Calculated properties

DFT-PBEsol predicts that Co₄CaAs₂ in P4₂/mnm, #136 has a minimum optical phonon frequency ω_min at the Γ point (imaginary modes negative) of 137.5 cm^-1. SG4 gives Ni₃Ge₂ in R3̄m, #166 a DOS near EF (about ±0.2 eV) of 0.585 states/eV per atom. r2SCAN+SOC predicts that the RhMg₂Ca (010) surface in Pnma, #62 (7.8 Å film) has a vacuum work function of 3.24 eV. HISS predicts that HfFe₂F₈ in I4̄2m, #121 has a maximum site-projected spin moment of 3.617 μ_B. DFT (r2SCAN) predicts that PbSi₂C₃ in P3m1, #156 has a theoretical largest energy gap near the Fermi level of 0.274 eV and a theoretical E_LUMO − E_HOMO of 0.274 eV. DFT-PBEsol gives the (110) surface of TlPbBr3 in Cmcm (12.4 Å film) a surface energy of 0.20 J m-2. DFT (LDA) predicts that the (101) surface of CrNi5 in P4/mmm (9.5 Å film) has a DOS near EF (about ±0.2 eV) of 1.820 states/eV per atom and a maximum site-projected spin moment of 0.645 μ_B. DFT-PBEsol predicts that a (110)-oriented slab of Y₅Te (about 13 Å thick) has a vacuum work function of 3.02 eV. PBE0 gives a Mn substitutional on vanadium in shcherbinaite (vanadium pentoxide) (1 in 8) a theoretical E_LUMO − E_HOMO of 3.600 eV, a total magnetization of the cell of 2 μ_B and a maximum site-projected spin moment of 2.275 μ_B. DFT (r2SCAN) predicts that the Ag₂AsSe₃ (010) surface in Imm2, #44 (12.0 Å film) has an average nearest-neighbor distance ⟨dNN⟩ of 2.467 Å, a geometric slab thickness excluding atomic radii of 9.983 Å and a minimum nearest-neighbour distance of 2.336 Å. rVV10 gives a Br substitutional on Se (site 6 of 6) in Mo₃WSe₆Te₂ in Cm, #8 (1 in 12) a substitution energy E_sub of 0.85 eV. PET-MAD-S 1.6+D3(BJ) (machine-learned potential) predicts that TiZr₂S₆ in C2/m, #12 has a minimum optical phonon frequency ω_min at the Γ point (imaginary modes negative) of 64.21 cm^-1. SCAN predicts that a neutral H interstitial in Y8Sn5Bi in I-4 (28-atom cell) has a DOS near EF (about ±0.4 eV) of 0.554 states/eV per atom. PET-OMat-S (machine-learned potential) predicts that Cu3Al4 in R-3m has a bulk elastic modulus of 102 GPa. r2SCAN+SOC gives an In substitutional on Zn in ZnCuPdLa in R3m, #160 (1 in 8) a DOS near EF (about ±0.4 eV) of 0.577 states/eV per atom. DFT (r2SCAN) predicts that the Cd₆S₂Se₃Te (101̄0) surface in P31m, #157 (12.9 Å film) has a surface energy of 0.36 J m-2.